{"compound": "triclinic C18H4Cl4Sb4S4", "space_group": "P-1", "method": "HSE06+D3", "remark": "doubtful: it relaxed to a cell whose proportions differ from the given one's by over 8%", "calculated bandgap [eV]": 1.62}
{"compound": "trigonal BiV2F9", "space_group": "P321", "method": "r²SCAN", "calculated bandgap [eV]": 0.58}
{"compound": "monoclinic CoFe3N4", "space_group": "Pc", "method": "PBEsol+DMFT", "calculated bandgap [eV]": 0.00}
{"compound": "ZrRuFeAl", "space_group": "F-43m", "method": "LDA", "calculated bandgap [eV]": 0.00}